First-principles data

| Formula | Space group | Method | Result |
|---|---|---|---|
| MgAu3In | Cm | r2SCAN meta-GGA | size of the In NMR quadrupolar coupling C_Q 94.9 MHz; highest In NQR frequency 15.2 MHz |
| RbCoNpS3 | P21/m | r²SCAN+rVV10 | 4p-projected electron count per Rb site in the occupied bands 6.0; Rb 4p-band center vs. VBM (occupied states) -11.37 eV; 3d-projected electron count per Co site in the occupied bands 7.6; Co 3d-band center vs. VBM (occupied states) -2.32 eV; 6d-projected electron count per Np site in the occupied bands 2.3; 5f-projected electron count per Np site in the occupied bands 4.0 |